{"compound": "a single In adatom at an A step (with a square microfacet) of Ru(0001)", "method": "transition-state theory on r2SCAN+rVV10 with PBEsol's prefactor", "remark": "this method missed its lab check on barriers; the slab's magnetism may be an artefact; only a scale, as the barrier is under 3 kT", "single-path rate of terrace migration by hopping at 100 °C [s⁻¹]": 7.1e+10, "single-path rate of terrace migration by hopping at 250 °C [s⁻¹]": 1.6e+11, "single-path rate of terrace migration by hopping at 400 °C [s⁻¹]": 2.5e+11}
{"compound": "InGaZnO4", "space_group": "P2/m", "system": "vacancy of O, Ga and Zn ordered in rows, charge +1, spin 1/2, on the O site with 3 In and 1 Zn at a mean 2.12 Å, about Cs symmetry, nucleus: Zn with 4 O at 1.92 to 2.15 Å, 3.78 Å from the atom with the most spin", "method": "PBEsol on HSE06 geometries", "remark": "this charge is never the stable one", "CQ(⁶⁷Zn) [MHz]": 31.4, "∫(ρ↑ − ρ↓) dV over the atom's Voronoi cell [electrons]": 0.072}
{"compound": "second intermediate in the aqueous cleavage of the Si-O bond of Si(NH2)3-OSiH3 (a cluster model of silicon oxynitride) by H2PO4⁻", "system": "3 further explicit waters, etchant at 1 mol/L, associative path; at this point: adduct", "method": "ωB97M-V/SMD//B3LYP-D4", "WBI(Si–O_leaving)": 0.69, "q_IAO(central Si) [e]": 1.80, "net atomic charge of the leaving O from IAO population analysis [e]": -1.02}
{"compound": "amorphous multicomponent oxide with In, Ga and Zn cations in a mole ratio of 3:1:2", "system": "O atom (bonded to 1 In, 1 Ga and 2 Zn; 3.87 Å from the defect) at interstitial H (charge -1; as H on metal; nearest metals Ga at 1.7 Å, In at 1.9 Å, In at 2.3 Å, Zn at 3.2 Å and Ga at 3.5 Å)", "method": "r2SCAN", "remark": "not checked against measurements; a learned potential made the glass; usually not the lowest form at this charge; without the cell's charged background, about 0.2 eV higher per unit of positive charge; with the core hole its sign may differ", "initial-state ΔBE(O 1s) vs. the O mean in the defect-free film [eV]": 0.51, "initial-state ΔBE(O 1s) vs. the same atom without the defect [eV]": 0.07}